According to HSEsol, Ba2CdBi2 (100) (Cmc21, no. 36) (10.0 Å film) has a VBM depth below vacuum of 3.81 eV.
At the HSEsol level, marcasite-type osmium ditelluride (010) (12.8 Å film) shows a VBM depth below vacuum of 5.07 eV.
According to TASK, rock salt lead polonide (001) (6.6 Å film) has a VBM depth below vacuum of 4.40 eV.
According to LDA, K2MgH3F (100) (Immm, no. 71) (9.9 Å film) has a VBM depth below vacuum of 4.09 eV.
According to PBEsol+D3, a freestanding sheet of GaSF (Pnnm, no. 58) (1 layer) has a VBM depth below vacuum of 8.60 eV.
At the r2SCAN level, InMnI3 (001) (C2/m, no. 12) (10.6 Å film) (remark: not the ground state) shows a VBM depth below vacuum of 5.88 eV.
In experiments on BaO (Fm-3m), the ionisation energy is 5 eV (photoemission threshold). At the r2SCAN level, the (10-10) surface of NiAs-type BaO (P63/mmc) (16.2 Å film) shows a VBM depth below vacuum of 1.81 eV.
According to HSE06, Sr2CaP4 (010) (Fdd2, no. 43) (12.8 Å film) has a VBM depth below vacuum of 3.62 eV.
At the PBEsol level, a (010) slab of zinc tungsten oxide (ZnWO4) (P21/c, no. 14) (4.7 Å film) shows a VBM depth below vacuum of 7.22 eV.
According to LDA, Pb2SnS3 (001) (Immm, no. 71) (12.4 Å film) has a VBM depth below vacuum of 4.30 eV.
According to r2SCAN, VNb2TaO8 (010) (Imm2, no. 44) (3.4 Å film) (remark: not the ground state) has a VBM depth below vacuum of 5.38 eV.
According to r²SCAN+D3(BJ)-ATM, a freestanding sheet of ordered In0.5Ga0.5Se0.75Te0.25 (Pm, no. 6) (3 layers) (remark: doubtful) has a VBM depth below vacuum of 5.85 eV.
At the HSE06 level, α-yttrium sulfofluoride (100) (P4/nmm, no. 129) (3.7 Å film) shows a VBM depth below vacuum of 7.14 eV.
At the PBEsol level, CsClF6 (11-20) (R-3m, no. 166) (11.4 Å film) shows a VBM depth below vacuum of 7.86 eV.
According to HSEsol, YScN2 (110) (I41/amd, no. 141) (16.6 Å film) has a VBM depth below vacuum of 3.58 eV.
At the HISS level, a freestanding sheet of AgInP2Se6 (P-31c, no. 163) (2 layers) shows a VBM depth below vacuum of 6.38 eV.